Formula  Symmetry  Case  experiment  Method  Result
C49 TiSi₂(001) surface  Cmcm  3.6 Å film  TiSi2 (Fddd): work function 3.95 eV  PBEsol  work function 4.15 eV
SnGe5N8  Pm  neutral Sn interstitial, 28-atom cell  -  HSE06@PBE  theoretical widest gap near the Fermi level 1.803 eV; theoretical gap between filled and empty levels 1.803 eV
zinc-blende ZnS  -  Br dopant on a S site (Br_{S}), 6.25% Br  -  PBEsol  lattice constant a 5.411 Å; mean distance from the doped site to its 4 nearest neighbours 2.630 Å; change in volume per atom 3.156 %
Pb₃SnGe₄  I4̄2m  -  -  PET-OMAD-S (machine-learned potential)  shear modulus (Hill average) 15.09 GPa; Young's modulus (Hill average) 40.56 GPa; elastic constant C11 55.90 GPa; elastic constant C12 37.24 GPa; elastic constant C13 37.13 GPa; elastic constant C33 56.03 GPa